We ran r²SCAN+D4 on Ag₆AsPS₈ (Pm, monoclinic) and found that its alloy formation enthalpy from the Pmn21 parent compounds Ag₃PS₄ and Ag₃AsS₄ is 0.982 meV/atom.